r2SCAN+U predicts that orthorhombic CoCsO₂ (Immm, #71) has a density of 4.53 g/cm³ and an energy above competing phases of 110 meV/atom. PBE gives CaMoO3 (Pnma) a density of 5.09 g/cm³, an energy above competing phases of 78 meV/atom, a cohesive energy of 5.87 eV/atom and a states at Fermi level of 0.47 per eV per atom. Experiment gives it a density of 5.171 g/cm³ (perovskite type, X-ray cell volume). PBE gives hexagonal MnPRh (P6̄2m, #189) a density of 7.89 g/cm³, an energy above competing phases of 54 meV/atom, a cohesive energy of 4.96 eV/atom and a states at Fermi level of 0.39 per eV per atom. r2SCAN gives trigonal Eu₂F₂HI (P3̄m1, #164) a density of 6.52 g/cm³, an energy above competing phases of 45 meV/atom and a cohesive energy of 4.29 eV/atom. optB86b-vdW gives orthorhombic BrClSn (Amm2, #38) a density of 4.53 g/cm³. r2SCAN+rVV10 gives monoclinic Ag₂O₁₃S₄ (C2, #5) a density of 3.56 g/cm³, an energy above competing phases of 33 meV/atom and a cohesive energy of 4.04 eV/atom. r2SCAN+U+rVV10 gives VO (P-6m2) a density of 5.58 g/cm³ and an energy above competing phases of 34 meV/atom. In experiments on VO (rock-salt, Fm-3m), the density is 5.758 g/cm³ (287 K). r2SCAN predicts that hexagonal FeLi₄Pt₅ (P6̄m2, #187) has a density of 12.79 g/cm³, an energy above competing phases of 55 meV/atom, a cohesive energy of 4.46 eV/atom and a states at Fermi level of 0.38 per eV per atom. PBE gives tetragonal Br₄ClLuRb₂ (P4/mmm, #123) a density of 3.58 g/cm³, an energy above competing phases of -4 meV/atom and a cohesive energy of 3.49 eV/atom. r2SCAN+U gives triclinic CaLa₈Mn₇O₂₄ (P1̄, #2) a density of 6.43 g/cm³ and an energy above competing phases of 7 meV/atom. r2SCAN+rVV10 predicts that rhombohedral GaInSe₃ (R3m, #160) has a density of 5.55 g/cm³, an energy above competing phases of 20 meV/atom and a cohesive energy of 3.43 eV/atom. r2SCAN+U predicts that Rb2NiFeO4 (P2221) has a density of 4.39 g/cm³ and an energy above competing phases of 26 meV/atom.